| Formula | Space group | Method | Result |
|---|---|---|---|
| hexagonal YPdAl | P-62m | DFT-r2SCAN | unscreened plasma energy of free electrons 3.92 eV; least unscreened plasma energy over polarisations 3.13 eV; lowest plasmon 13.72 eV; plasmonic quality −ε1/ε2 at 633 nm 0.14; sunlight absorbed by an opaque piece 41 %; daylight through a 10 nm film 33 % |
| Zr2CdIn | Cmmm, #65 | DFT-r2SCAN | permittivity at 633 nm (ε1) 2.3; permittivity at 633 nm (ε2) 14 |
| BaMg2CoGa | P4/mmm, #123 | DFT-r2SCAN | mean Bader basin volume (Ba) 29.9 Å³; mean Bader basin volume (Mg) 11.1 Å³; mean Bader basin volume (Co) 38.6 Å³; mean Bader basin volume (Ga) 28.0 Å³ |
| NaZnHP2O7 | P-1, #2 | r2SCAN shifted to the HSE06 gap | refractive index at long wavelengths 1.61; electronic permittivity 2.60; refractive index at 589 nm 1.62; birefringence at long wavelengths 0.044; birefringence at 589 nm 0.045; Abbe number 81 |